Simulation summary

Within r2SCAN+rVV10, a freestanding (111)-oriented HfO₂ thin film 3 cation layers thick, cut from the ferroelectric orthorhombic Pca2_1 phase (45 Å² surface cell, each face with 4 O replaced at 2 F per O, polar along [001], faces identified by polarization as cut) (remark: not checked against measurements; the film left that phase as it relaxed, and what it became depends on the search) is found to have a layer-averaged bond length for cation layer 1 (layer 1 at the positive polar face) of 2.093 Å, a layer-averaged bond length for cation layer 2 (layer 1 at the positive polar face) of 2.119 Å and a layer-averaged bond length for cation layer 3 (layer 1 at the positive polar face) of 2.076 Å.